With DFT-r2SCAN, we obtain for Cu2Ba3O5 in P222_1 a magnetic moment of 0.00 μ_B/atom.
With r2SCAN+rVV10, we obtain for Sc2Ge2Te5 in P1 a magnetic moment of 0.00 μ_B/atom.
Calculations on BeFe2YSi in I4mm with DFT-r2SCAN yield a magnetic moment of 0.00 μ_B/atom.
Calculations on Nb3Ag5 in P-1 with DFT-r2SCAN yield a magnetic moment of 0.00 μ_B/atom.
With DFT-r2SCAN, we obtain for Be4Zr3Si2 in P-62m a magnetic moment of 0.00 μ_B/atom.
With DFT-r2SCAN, we obtain for SrSc2O2 in I4/mmm a magnetic moment of 0.04 μ_B/atom.
With DFT-r2SCAN, we obtain for SrPd3Si5 in R3m a magnetic moment of 0.00 μ_B/atom.
Calculations on Al3Cu5F24 in P2/m with r2SCAN+U (remark: the magnetic order is undecided) yield a magnetic moment of 0.06 μ_B/atom.
With DFT-HSE06, we obtain for Fe3MnCs4O8 in P2_1/m a magnetic moment of 0.00 μ_B/atom.
Calculations on Ag2HfIrO5 in P1 with DFT-r2SCAN (remark: the magnetic order is undecided) yield a magnetic moment of 0.05 μ_B/atom.
With DFT-r2SCAN, we obtain for AlZnFe2 in I4/mmm a magnetic moment of 0.00 μ_B/atom.
With DFT-r2SCAN, we obtain for CsK2Si2NH4F20 in P1 a magnetic moment of 0.00 μ_B/atom.
Calculations on Co2IrBi in Pmmn with r2SCAN+rVV10 yield a magnetic moment of 1.05 μ_B/atom.
With DFT-r2SCAN, we obtain for Ir2YBa4NaO12 in R-3m (remark: the magnetic order is undecided) a magnetic moment of 0.00 μ_B/atom.
Calculations on Bi2SnAgRb in I4mm with r2SCAN+rVV10 yield a magnetic moment of 0.00 μ_B/atom.
With r2SCAN+rVV10, we obtain for GaCuGeP3 in C222_1 a magnetic moment of 0.00 μ_B/atom.